Relaxed structures from a DFT study of the gas-phase ligand exchange Ir(CH3)F5 + Al(CH3)3 → Ir(CH3)2F4 + Al(CH3)2F

They can include metastable forms and fragments. Learned potentials proposed many of the starting structures.

A free molecule (2 C, 4 F, 6 H and 1 Ir atoms, doublet), relaxed in ωB97X-D3(BJ):
13
pbc="F F F"
Ir -0.087 -0.016 -0.432
C -1.744 0.602 0.584
H -1.655 1.678 0.757
H -2.463 0.323 -0.207
H -1.854 -0.001 1.49
C 1.847 -0.569 -0.095
H 1.967 -1.121 -1.044
H 2.452 0.339 -0.019
H 1.886 -1.22 0.782
F 0.531 0.982 1.113
F -0.426 -1.626 0.546
F 0.205 1.504 -1.504
F -0.658 -0.874 -1.972

The products' complex (1 Al, 4 C, 5 F, 12 H and 1 Ir atoms, quartet), relaxed in ωB97X-D3(BJ):
23
pbc="F F F"
Ir -0.606 0.858 1.336
C -2.446 0.967 2.154
H -3.097 0.305 1.565
H -2.375 0.636 3.198
H -2.799 2.005 2.087
F -1.163 -0.373 -0.143
F 1.222 0.252 0.222
F -0.353 -0.853 2.211
F 0.232 0.111 -2.396
F 0.041 2.106 2.524
Al 0.466 -0.778 -1.001
C 3.025 -0.823 -1.845
H 3.077 0.267 -1.819
H 3.437 -1.399 -1.014
H 2.825 -1.32 -2.796
C -0.958 2.32 -0.044
H -1.341 3.214 0.469
H -1.676 1.964 -0.795
H 0.002 2.548 -0.533
C 0.609 -2.704 -0.877
H 1.163 -2.989 0.033
H -0.397 -3.149 -0.796
H 1.112 -3.164 -1.741

An intermediate (1 Al, 4 C, 5 F, 12 H and 1 Ir atoms, quartet), relaxed in ωB97X-D3(BJ):
23
pbc="F F F"
Ir -1.554 0.074 0.917
C -2.251 1.917 0.459
H -3.342 1.857 0.365
H -1.956 2.571 1.291
H -1.757 2.215 -0.477
F -1.955 -0.519 -0.769
F -0.443 -1.84 1.198
F -3.268 -0.335 1.537
F 0.322 0.382 0.304
F -1.018 0.576 2.593
Al 1.129 -1.325 0.534
C -0.089 1.81 -2.581
H -0.461 0.784 -2.563
H -0.461 2.514 -3.329
H 0.728 2.099 -1.917
C 1.39 -2.003 -1.266
H 0.454 -1.976 -1.848
H 1.745 -3.048 -1.265
H 2.14 -1.409 -1.816
C 2.453 -1.117 1.938
H 3.328 -0.541 1.593
H 2.036 -0.594 2.815
H 2.829 -2.094 2.288

The reactants' complex (1 Al, 4 C, 5 F, 12 H and 1 Ir atoms, quartet), relaxed in ωB97X-D3(BJ):
23
pbc="F F F"
Ir 0.931 0.512 -1.806
C 2.66 0.882 -2.769
H 2.66 1.956 -2.997
H 3.484 0.619 -2.094
H 2.656 0.288 -3.693
F 1.267 -1.301 -1.792
F 1.807 0.644 -0.105
F -0.986 0.021 -0.696
F 0.466 2.285 -1.697
F 0.034 0.358 -3.464
Al -1.361 -0.106 0.988
C -2.862 -1.307 1.296
H -2.927 -1.628 2.348
H -2.82 -2.207 0.662
H -3.804 -0.781 1.055
C -0.795 1.426 2.032
H -1.513 2.256 1.91
H -0.74 1.197 3.109
H 0.191 1.789 1.703
C 0.341 -1.668 1.489
H 0.087 -2.415 0.73
H 0.107 -1.891 2.534
H 1.119 -0.931 1.256
